Computed values

According to RPBE//rev-vdW-DF2, the reaction HI* → H* + I* on Ru(0001) precovered with 1.3 dmbd per nm² (1.59 nm² cell, dmbd: 2,3-dimethylbutadiene) has an activation energy from the adsorbed reactant of 0.23 eV and an activation energy of the reverse reaction from the separately adsorbed products of 2.51 eV.
At the scalar-relativistic CCSD(T) level, an isolated pair of neutral P and Fe atoms (lowest electronic state found, head-on collision, by centre-of-mass energy) (remark: not checked against measurements; a point of its curve is missing) shows an apsis of the collision at 10 eV of 1.349 angstrom.
At the r2SCAN + defect scattering theory level, the N$_{i}$–V$_{Hf}$ pair in AlHf (space group #63) (remark: not checked against measurements; only metastable, as the same atoms are lower as a pair) shows an isotropic average of the dilute-limit defect resistivity per at.% of 49.7 μΩ cm per at.%, a residual resistivity increase per at.% of defects along [100], dilute limit of 21.5 μΩ cm per at.%, a Δρ$_0$,b/c in the dilute limit of 73.5 μΩ cm per at.% and an out-of-plane (c-axis) residual resistivity per at.%, dilute limit of 54.2 μΩ cm per at.%.
At the DFT-HSE06 level, Li on Ga's site next to Mg on Ga's site in wurtzite GaN (space group P63mc) (in its lowest form at each charge) (remark: not checked against measurements) shows a ΔE^f (q = -1, E$_F$ = E$_v$, hydrostatic, ΔV/V$_0$ = -1.5%) of 113 meV, a ΔE^f (q = -1, E$_F$ = E$_v$, hydrostatic, ΔV/V$_0$ = +1.5%) of -125 meV, a formation enthalpy change of the defect in charge state -1 with -2% equibiaxial strain in the (001) plane, Fermi energy at the valence-band edge of 196 meV, a formation enthalpy change of the defect in charge state -1 with +2% equibiaxial strain in the (001) plane, Fermi energy at the valence-band edge of -450 meV, a strain-induced shift in formation energy for the lowest-energy defect orientation, uniaxial stress along [100], -1% strain, q = -1, E$_F$ = E$_{VBM}$ of -12 meV and a strain-induced shift in formation energy for the lowest-energy defect orientation, uniaxial stress along [100], +1% strain, q = -1, E$_F$ = E$_{VBM}$ of -104 meV.
At the transition-state theory on rev-vdW-DF2//r2SCAN+rVV10 level, the etch step *CoCl + *Cl → CoCl2(g) (the Co is an adatom, and takes Cl from the terrace) on Cl-covered Co(0001) (4.8 Cl atoms per nm² on the terrace) (0.84 nm² cell) (remark: not checked against measurements; a lower path may exist; the products lie above the transition state; the saddle may be that of another motion) shows a log10 of the rate coefficient for barrier crossing in s⁻¹ at 25 °C of 9.6, a log10 of the rate coefficient for barrier crossing in s⁻¹ at 250 °C of 10.9 and a log10 of the rate coefficient for barrier crossing in s⁻¹ at 600 °C of 11.6.
According to ωB97M-V//r2SCAN+rVV10, the reaction Al(OiPr)3* → Al(OiPr)3(g) at the added Al atom (originally bonded to 5 F) on α-AlF$_3$(01-12) plus one AlF$_3$ unit (1.92 nm² cell) (remark: not checked against measurements) has a desorption energy (E$_{des}$) of the etch product of 4.94 eV.
At the r2SCAN+rVV10 level, the band of the Si-Si stretch of SiH bonded to two Cl and Si (mixed with the motion of the slab's own bonds; symmetric Si-Cl stretch of Cl bonded to Si; one mode per cell) at the reacting site after the step SiHCl3(g) → SiHCl2* + Cl* (at two neighbouring top atoms (bare Si and bare Si)) on (111)-oriented silicon with hydrogen surface termination outside the reaction site (1.2 nm² cell) (remark: the product may have lower forms) shows an average length of the bonds undergoing the stretching vibration of 2.347 angstrom and a Cartesian force constant of the bonded pair projected onto the bond axis of 8.8 eV/Å².
According to binary-encounter-Bethe (BEB) theory on G0W0 levels//ωB97X-D3(BJ), gaseous Ga(O2CH)3 (name: tris(formato)gallium) (remark: not checked against measurements) has an electron energy at the ionization cross section maximum of 97 eV.